r2SCAN run on CaPdPO6 (space group P312), biaxially strained by -3.6% in the (0001) plane (remark: doubtful: the average over energy may be far from the value at the Fermi level itself, and can even change the other way) finished: density of states within about 0.2 eV of the Fermi level = 0.647 states/eV per atom
SCAN+rVV10 run on TmAuGe (space group P63mc) finished: density of states within about 0.2 eV of the Fermi level = 1.756 states/eV per atom, spin polarisation near the Fermi level = -89.25 %, largest spin moment on one atom = 1.692 μB
OFR2 run on Ti3HfCN3 (space group P4/mmm), uniaxial strain ∥ [110]: +4.5%, transverse dimensions constant finished: density of states within about 0.2 eV of the Fermi level = 0.414 states/eV per atom
r2SCAN+SOC run on Au2Ag6Bi (space group Immm), at 1.5 GPa (remark: doubtful: the k-mesh, or the interpolation on it, may be too coarse) finished: density of states within about 0.2 eV of the Fermi level = 0.247 states/eV per atom